First-principles data

Formula, System, Method, Remark, Result
(2×1)-reconstructed silicon (100) surface with one bromine atom bonded to each dimer atom, "one impact of a neutral 25 eV Kr atom, normal incidence, impact parameter 0.93 Å to Br (2.1 Å above the top) and 0.70 Å to Si (at the top), slab at 0 K, depths below the host's highest atom, negative above it", r2SCAN molecular dynamics, "one trajectory, not a mean", gain in potential energy (at 69.5 fs) 3.41 eV; gain in potential energy (at 106.9 fs) 11.29 eV; gain in potential energy (at 190.9 fs) 15.25 eV; gain in potential energy (at 307.9 fs) 14.30 eV; gain in potential energy (at 373.9 fs) 12.11 eV; gain in potential energy (at 415.9 fs) 10.18 eV
Br/Mo(110) at a coverage of 1.2 atoms/nm², "recoil ejection of MoBr from the surface, MoBr incl. shared ligands, outward surface-normal recoil of 9.467 eV (one trajectory), 10 Mo-Mo and 2 Br-Mo surface bonds, Mo 2.09 Å below the top atom, 0.84 nm² cell, 0 K", r2SCAN molecular dynamics, -, gain in potential energy (at 16.59 fs) 1.03 eV; gain in potential energy (at 34.85 fs) 2.54 eV; gain in potential energy (at 54.97 fs) 3.93 eV; gain in potential energy (at 77.32 fs) 4.93 eV; gain in potential energy (at 101.84 fs) 5.89 eV; gain in potential energy (at 132.19 fs) 6.79 eV
"rearranged form of fluorinated monoclinic HfO2(-111), with F, then modified (O replaced by 2 F: 4.6 per nm²)", "recoil ejection of HfF4 from the surface, 4.253 eV outward recoil normal to the surface applied to all of HfF4 including shared ligands, one trajectory, 2 Hf-F and 2 F-Hf bonds to the surface, Hf 1.26 Å below the highest atom, A = 1.31 nm², T = 0 K", r2SCAN molecular dynamics, "may be off, as the trajectory didn't conserve energy well", gain in potential energy (at 467.03 fs) 3.23 eV; gain in potential energy (at 578.03 fs) 3.35 eV; gain in potential energy (at 695.02 fs) 3.45 eV
Cl-for-OH exchanged (3.4 nm⁻²) reconstructed amorphous InGaZnO4 with OH, "recoil ejection of Zn from the surface, kick along the outward normal to Zn, 3 Zn-O and 1 Zn-Cl bonds to the surface, 1.79 Å below the highest atom, 1.16 nm² cell at 0 K, one trajectory at 14.59 eV recoil", r2SCAN molecular dynamics, a learned potential made the glass, gain in potential energy (at 8.22 fs) 0.80 eV; gain in potential energy (at 16.91 fs) 1.94 eV; gain in potential energy (at 24.41 fs) 2.06 eV; gain in potential energy (at 33.41 fs) 2.68 eV; gain in potential energy (at 43.91 fs) 4.24 eV; gain in potential energy (at 54.41 fs) 5.80 eV